| Crystal | Symmetry | Method | Result |
|---|---|---|---|
| VMnGa2 | P4/mmm | r2SCAN meta-GGA | mean V Bader volume 11.6 Å3; mean Mn Bader volume 12.9 Å3; mean Ga Bader volume 16.0 Å3 |
| TlAuVCl$_{6}$ | P1 | r²SCAN+U+rVV10 | mean Tl Bader volume 29.2 Å3; mean Au Bader volume 28.0 Å3; mean V Bader volume 8.6 Å3; mean Cl Bader volume 28.3 Å3 |
| ZrIr | Cmcm | r2SCAN meta-GGA | mean Zr Bader volume 12.7 Å3; mean Ir Bader volume 23.9 Å3 |
| La$_{2}$WO$_{6}$ | P2$_{1}$/c | r2SCAN meta-GGA | mean La Bader volume 18.7 Å3; mean W Bader volume 8.4 Å3; mean O Bader volume 15.2 Å3 |
| Ta$_{5}$B$_{6}$ | Cmmm | r2SCAN meta-GGA | mean Ta Bader volume 12.5 Å3; mean B Bader volume 9.1 Å3 |
| SrBiSe$_{2}$F | P4/nmm | r²SCAN+rVV10 | mean Sr Bader volume 17.5 Å3; mean Bi Bader volume 24.6 Å3; mean Se Bader volume 34.2 Å3; mean F Bader volume 13.8 Å3 |
| K$_{3}$CrO$_{4}$ | Fmm2 | r²SCAN+U | mean K Bader volume 19.6 Å3; mean Cr Bader volume 7.8 Å3; mean O Bader volume 17.9 Å3 |
| MnO2 | Fd-3m | r²SCAN+U | mean Mn Bader volume 6.8 Å3; mean O Bader volume 13.0 Å3 |
| Ba3Pt8Sn | R3m | r2SCAN meta-GGA | mean Ba Bader volume 21.4 Å3; mean Pt Bader volume 20.5 Å3; mean Sn Bader volume 20.5 Å3 |
| WMnCa2O6 | P21/c, no. 14 | r²SCAN+U | mean Ca Bader volume 11.5 Å3; mean Mn Bader volume 9.5 Å3; mean W Bader volume 8.4 Å3; mean O Bader volume 13.2 Å3 |
| ZrPdAgIn | F-43m | r2SCAN meta-GGA | mean Zr Bader volume 14.5 Å3; mean Pd Bader volume 21.2 Å3; mean Ag Bader volume 19.5 Å3; mean In Bader volume 18.7 Å3 |
| K$_{4}$Au$_{2}$BiAs | Amm2 | r²SCAN+rVV10 | mean K Bader volume 23.4 Å3; mean Au Bader volume 35.3 Å3; mean Bi Bader volume 49.0 Å3; mean As Bader volume 39.8 Å3 |
| Mg$_{2}$MnRuAs$_{2}$ | Ibam | r2SCAN meta-GGA | mean Mg Bader volume 6.3 Å3; mean Mn Bader volume 12.9 Å3; mean Ru Bader volume 19.6 Å3; mean As Bader volume 28.4 Å3 |
| K5GaI6 | C2/m | r²SCAN+rVV10 | mean K Bader volume 22.7 Å3; mean Ga Bader volume 26.7 Å3; mean I Bader volume 59.9 Å3 |
| Nb$_{2}$Mn$_{3}$Ir | C2/m | r2SCAN meta-GGA | mean Nb Bader volume 15.5 Å3; mean Mn Bader volume 12.6 Å3; mean Ir Bader volume 21.2 Å3 |
| Sr$_{2}$Mg$_{6}$Ge$_{3}$ | P-62m | r2SCAN meta-GGA | mean Sr Bader volume 21.4 Å3; mean Mg Bader volume 10.5 Å3; mean Ge Bader volume 50.4 Å3 |
| Mn$_{5}$Fe$_{5}$Si$_{2}$C$_{2}$ | Cmcm | r2SCAN meta-GGA | mean Mn Bader volume 11.4 Å3; mean Fe Bader volume 10.2 Å3; mean Si Bader volume 13.9 Å3; mean C Bader volume 9.2 Å3 |
| LiSeF$_{5}$ | Cc | r2SCAN meta-GGA | mean Li Bader volume 3.1 Å3; mean Se Bader volume 12.5 Å3; mean F Bader volume 16.2 Å3 |
| CaIrZnAl | Cmc2$_{1}$ | r2SCAN meta-GGA | mean Ca Bader volume 14.3 Å3; mean Ir Bader volume 33.2 Å3; mean Zn Bader volume 18.8 Å3; mean Al Bader volume 12.4 Å3 |
| La3CoGa3Si2 | P-62m | r2SCAN meta-GGA | mean La Bader volume 22.2 Å3; mean Co Bader volume 17.0 Å3; mean Ga Bader volume 19.9 Å3; mean Si Bader volume 25.7 Å3 |
| Mg$_{3}$Ti$_{2}$VN$_{6}$ | P-1 | r2SCAN meta-GGA | mean Mg Bader volume 4.5 Å3; mean Ti Bader volume 7.2 Å3; mean V Bader volume 7.4 Å3; mean N Bader volume 13.4 Å3 |
| K$_{2}$Cd$_{2}$SeS$_{2}$ | C2/m | r²SCAN+rVV10 | mean K Bader volume 22.1 Å3; mean Cd Bader volume 21.0 Å3; mean Se Bader volume 39.1 Å3; mean S Bader volume 34.3 Å3 |
| CrRh4Pt4 | I4/mmm | r2SCAN meta-GGA | mean Cr Bader volume 9.2 Å3; mean Rh Bader volume 13.9 Å3; mean Pt Bader volume 16.1 Å3 |
| NiRuP6 | C2/m | r2SCAN meta-GGA | mean Ni Bader volume 11.0 Å3; mean Ru Bader volume 15.2 Å3; mean P Bader volume 16.2 Å3 |